Calculated properties

crystal	system	functional	remark	theoretical E_gap (counting any defect levels) [eV]
La-doped m-ZrO2 (P21/c), 6.25 cat% La, with 1.56% compensating O vacancies	on a (001) polar-phase template at -1% epitaxial strain, in its own energetically favored orientation, one Zr30La2O63 quasirandom configuration	HSE06 on r2SCAN+rVV10 geometries	not checked against measurements	5.05
zinc blende Al0.67Sc0.33N with In on 12.5% of the cation sites	stress-free, one quasi-random Al26Sc16In6N48 cell	DFT-r2SCAN	the same calculation in HSE06 missed its lab check	3.22